Simulation summary

[r2SCAN+rVV10] w-Al0.67Sc0.33N:Lu with Lu at 4.17% of cation sites, no applied stress, one SQS realization with cell contents Al30Sc16Lu2N48: volume per cation site = 23.43 Å³, c/a ratio = 1.518, mean internal parameter u = 0.3980
[r2SCAN+rVV10] wurtzite AlN with Ca on 8.33% of the cation sites and Si on 8.33% of the cation sites, stress-free, one quasi-random Al40Ca4Si4N48 cell, uniform polarization reversal through the layered hexagonal structure: volume per cation site (at the transition state) = 20.34 Å³, c/a ratio (at the transition state) = 1.285, calculated band gap (at the transition state) = 3.36 eV
[r2SCAN+rVV10] wurtzite Al0.67Sc0.33N doped with Si (12.5% of cation sites), charge-compensated by cation vacancies (4.17% of cation sites), cell relaxed to zero stress, single Al24Sc16Si6N48 SQS, lowest-energy polarization inversion path found with no imposed uniformity, 48 f.u.: volume per cation site (at the transition state) = 22.68 Å³, c/a ratio (at the transition state) = 1.473, calculated band gap (at the transition state) = 2.77 eV
[r2SCAN+rVV10] polar o-phase of Hf0.5Zr0.5O2 (space group Pca2_1) doped with V at 12.5% of cation sites and charge-balanced by vacancies on 3.12% of cation sites, cell relaxed to zero stress, single Zr14Hf13V4O64 SQS, lowest-energy polarization inversion path found with no imposed uniformity, 32 f.u.: volume per cation site (at the transition state) = 33.47 Å³, calculated band gap (at the transition state) = 1.81 eV
[r2SCAN+rVV10] polar Pca2₁ Hf0.5Zr0.5O2 containing Y on 6.25% of cation sites together with compensating O-site vacancies on 1.56% of O sites, uniform switching through the tetragonal structure, (001) film, ε_biax = -2%, one quasirandom Hf15Zr15Y2O63 cell: volume per cation site (at the transition state) = 32.92 Å³, calculated band gap (at the transition state) = 4.15 eV
[r2SCAN+rVV10] Gd-doped layered hexagonal Al0.67Sc0.33N (8.33% of cation sites, layers held flat), no applied stress, one SQS realization with cell contents Al28Sc16Gd4N48: volume per cation site = 23.19 Å³, c/a ratio = 1.260
[r2SCAN+rVV10] polar Pca2₁ Hf0.5Zr0.5O2 containing Sc on 6.25% of cation sites together with compensating O-site vacancies on 1.56% of O sites, (111) film, εxx = εyy = -1%, single SQS cell (Hf15Zr15Sc2O63), lowest unconstrained switching pathway found, 32 f.u. switched: volume per cation site (at the transition state) = 33.69 Å³, calculated band gap (at the transition state) = 4.21 eV
[r2SCAN+rVV10] w-AlN:Sc with Sc at 8.33% of cation sites, (0001) film, 0% biaxial strain, Al44Sc4N48 SQS cell, homogeneous polarization switching via the h-BN-like structure: volume per cation site (at the transition state) = 18.87 Å³, c/a ratio (at the transition state) = 1.405, calculated band gap (at the transition state) = 3.00 eV
[r2SCAN+rVV10] polar orthorhombic (Pca21) ZrO2 with Ba on 3.12% of the cation sites and compensating vacancies on 1.56% of the O sites, (111) film at +3% biaxial strain, one quasi-random Zr31BaO63 cell, uniform polarization reversal with the polar and spacer layers swapping roles (remark: the band's highest image may be no saddle): volume per cation site (at the transition state) = 35.10 Å³, calculated band gap (at the transition state) = 4.25 eV
[r2SCAN+rVV10] tetragonal (P42/nmc) ZrO2 with Al on 6.25% of the cation sites and compensating vacancies on 1.56% of the O sites, clamped to the polar phase's (111) plane at -3% biaxial strain, in its own lowest orientation, one quasi-random Zr30Al2O63 cell (remark: the tetragonal cell is distorted, and is tetragonal only on average): volume per cation site = 33.25 Å³, mean in-plane stress (positive if tensile) = -2.7 GPa
[r2SCAN+rVV10] tetragonal P42/nmc HfO2 co-doped with Nb on 12.5% of cation sites and N on 6.25% of anion sites, no applied stress, one SQS realization with cell contents Hf28Nb4O60N4: volume per cation site = 33.11 Å³
[r2SCAN+rVV10] w-AlN:Sc with Sc at 41.7% of cation sites, (0001) film, -3% biaxial strain, Al28Sc20N48 SQS cell, homogeneous polarization switching via the h-BN-like structure: volume per cation site (at the transition state) = 20.68 Å³, c/a ratio (at the transition state) = 1.445, calculated band gap (at the transition state) = 1.65 eV
[r2SCAN+rVV10] non-polar orthorhombic HfO2 (space group Pbcn), epitaxial constraint: polar phase (001), biaxial strain +1%, orientation chosen by lowest energy for this phase: volume per cation site = 37.28 Å³, mean in-plane stress (positive if tensile) = 8.5 GPa
[r2SCAN+rVV10] tetragonal ZrO2:Sc,Nb (P42/nmc, 3.12% Sc and 3.12% Nb relative to all cations), no applied stress, one SQS realization with cell contents Zr30ScNbO64: volume per cation site = 33.51 Å³
[r2SCAN+rVV10] monoclinic P21/c HfO2 with 12.5% cation-site Gd doping and 3.12% of O sites vacant for charge compensation, εxx = εyy = 0% referred to the polar phase's (001) plane, this phase's own lowest-energy orientation, one SQS realization, Hf28Gd4O62: volume per cation site = 34.90 Å³, mean in-plane stress (positive if tensile) = -1.1 GPa
[r2SCAN+rVV10] cation-codoped polar orthorhombic HfO2 containing La (6.25% of cation sites) and W (3.12% of cation sites), cell relaxed to zero stress, single Hf29La2WO64 SQS, lowest-energy polarization inversion path found with no imposed uniformity, 32 f.u.: volume per cation site (at the transition state) = 33.97 Å³, calculated band gap (at the transition state) = 3.27 eV
[r2SCAN+rVV10] tetragonal (P42/nmc) Hf0.5Zr0.5O2, clamped to the polar phase's (101) plane at 0% biaxial strain, in its own lowest orientation, one quasi-random Hf16Zr16O64 cell: volume per cation site = 33.22 Å³, mean in-plane stress (positive if tensile) = -0.7 GPa
[r2SCAN+rVV10] w-ZnO, (0001) film, biaxial in-plane strain of -1%: volume per cation site = 23.19 Å³, c/a ratio = 1.645, mean internal parameter u = 0.3741, mean in-plane stress (positive if tensile) = -2.2 GPa
[r2SCAN+rVV10] Gd,Si-codoped polar orthorhombic (Pca2_1) ZrO2 with Gd on 12.5% and Si on 6.25% of the cation sites and compensating vacancies on 3.12% of the O sites, no applied stress, one SQS realization with cell contents Zr26Gd4Si2O62 (remark: the polar phase is strongly distorted): volume per cation site = 34.43 Å³, mean polar displacement of the anions from their fluorite sites = 0.228 Å
[r2SCAN+rVV10] antipolar orthorhombic (Pbca) ZrO2 with Si on 6.25% of the cation sites, clamped to the polar phase's (111) plane at +2% biaxial strain, in its own lowest orientation, one quasi-random Zr30Si2O64 cell: volume per cation site = 34.22 Å³, mean in-plane stress (positive if tensile) = 7.8 GPa
[r2SCAN+rVV10] Li and Ta co-doped wurtzite GaN (12.5% and 12.5% of cation sites, respectively), no applied stress, one SQS realization with cell contents Ga36Li6Ta6N48: volume per cation site = 23.23 Å³, c/a ratio = 1.566, mean internal parameter u = 0.3941
[r2SCAN+rVV10] polar Pca2₁ Hf0.5Zr0.5O2 containing Ga on 6.25% of cation sites together with compensating O-site vacancies on 1.56% of O sites, cell relaxed to zero stress, single Hf15Zr15Ga2O63 SQS, lowest-energy polarization inversion path found with no imposed uniformity, 32 f.u.: volume per cation site (at the transition state) = 33.48 Å³, calculated band gap (at the transition state) = 4.11 eV
[r2SCAN+rVV10] Gd,Ti-codoped polar orthorhombic (Pca2_1) ZrO2 with Gd on 12.5% and Ti on 6.25% of the cation sites and compensating vacancies on 3.12% of the O sites, no applied stress, one SQS realization with cell contents Zr26Gd4Ti2O62 (remark: the polar phase is strongly distorted): volume per cation site = 34.32 Å³, mean polar displacement of the anions from their fluorite sites = 0.212 Å
[r2SCAN+rVV10] P42/nmc tetragonal ZrO2, Mg on 3.12% of cation sites, compensating O vacancies on 1.56% of O sites, εxx = εyy = -2% referred to the polar phase's (001) plane, this phase's own lowest-energy orientation, one SQS realization, Zr31MgO63: volume per cation site = 32.69 Å³, mean in-plane stress (positive if tensile) = -7.3 GPa
[r2SCAN+rVV10] P42/nmc tetragonal Hf0.5Zr0.5O2, In on 18.8% of cation sites, compensating O vacancies on 4.69% of O sites, no applied stress, one SQS realization with cell contents Hf13Zr13In6O61 (remark: the tetragonal cell is distorted, and is tetragonal only on average; nearer to cubic than to tetragonal): volume per cation site = 33.35 Å³
[r2SCAN+rVV10] Hf0.5Zr0.5O2 in the antipolar Pbca structure with a cation-site Ce doping level of 6.25%, εxx = εyy = +3% referred to the polar phase's (111) plane, this phase's own lowest-energy orientation, one SQS realization, Hf15Zr15Ce2O64: volume per cation site = 34.96 Å³, mean in-plane stress (positive if tensile) = 10.6 GPa
[r2SCAN+rVV10] Y,Ce-codoped polar orthorhombic (Pca2_1) ZrO2 with Y on 12.5% and Ce on 6.25% of the cation sites and compensating vacancies on 3.12% of the O sites, no applied stress, one SQS realization with cell contents Zr26Y4Ce2O62 (remark: the polar phase is strongly distorted): volume per cation site = 34.83 Å³, mean polar displacement of the anions from their fluorite sites = 0.166 Å
[r2SCAN+rVV10] Hf0.5Zr0.5O2 + 6.25 at.% Ga (cation basis), orthorhombic Pbca, antipolar, with 1.56% of O sites empty to balance the dopant charge, εxx = εyy = -1% referred to the polar phase's (001) plane, this phase's own lowest-energy orientation, one SQS realization, Hf15Zr15Ga2O63: volume per cation site = 32.84 Å³, mean in-plane stress (positive if tensile) = -2.6 GPa
[r2SCAN+rVV10] wurtzite Al0.75Sc0.25N with Mg on 2.08% of the cation sites and Si on 2.08% of the cation sites, stress-free, one quasi-random Al34Sc12SiMgN48 cell: volume per cation site = 22.47 Å³, c/a ratio = 1.556, mean internal parameter u = 0.3903
[r2SCAN+rVV10] polar Pca2₁ ZrO2 containing Gd on 6.25% of cation sites together with compensating O-site vacancies on 1.56% of O sites, (001) thin film, in-plane biaxial strain -3%, one Zr30Gd2O63 quasirandom supercell, homogeneous ferroelectric switching along the Pbcm path in which O²⁻ penetrates the cation planes (remark: 4f levels left out): volume per cation site (at the transition state) = 33.04 Å³, calculated band gap (at the transition state) = 3.69 eV
[r2SCAN+rVV10] Pca2₁ ZrO2, film orientation (111), biaxial strain +2%, switching mode uniform, path with polar and spacer layers exchanged (remark: another path to the same state is lower): volume per cation site (at the transition state) = 36.05 Å³, calculated band gap (at the transition state) = 4.90 eV
[r2SCAN+rVV10] polar orthorhombic (Pca21) Hf0.5Zr0.5O2 with N on 6.25% of the anion sites and compensating vacancies on 3.12% of the O sites, stress-free, one quasi-random Hf16Zr16O58N4 cell: volume per cation site = 33.52 Å³, mean polar displacement of the anions from their fluorite sites = 0.226 Å